First-principles data

Q: What does r2SCAN meta-GGA give for interstitial O in quartz (silicon dioxide) (P3221, #154) (q = -2) (remark: such values missed their lab check)?
A: The initial-state O 1s core-level shift ΔEB with respect to the perfect crystal for the atom at 0.0 Å from the defect centre is -4.08 eV, the initial-state O 1s core-level shift ΔEB with respect to the perfect crystal for the atom at 2.3 Å from the defect centre is -3.86 eV, the initial-state O 1s core-level shift ΔEB with respect to the perfect crystal for the atom at 2.4 Å from the defect centre is -3.27 eV, the oxygen 1s initial-state core-level shift (CLS) in binding energy with respect to the pristine crystal, for the one atom with the lower value among 2 inequivalent types 2.5 Å from the center of the defect is -2.65 eV, the initial-state O 1s core-level binding energy shift relative to the pristine crystal for an atom 2.5 Å from the defect center (higher value of 2 inequivalent site types at that distance) is -2.49 eV and the initial-state O 1s core-level shift ΔEB with respect to the perfect crystal for the atom at 2.8 Å from the defect centre is -1.77 eV.